Calculations on imidazole adsorbed on α-cristobalite SiO2(101) with 4.9 single silanols per nm² (intact molecule, surface coverage 0.61 nm^-2) with rev-vdW-DF2//r²SCAN+rVV10 (remark: the same calculation in r2SCAN+rVV10 missed its lab check) yield an E_ads (negative for stable adsorption) of -1.05 eV.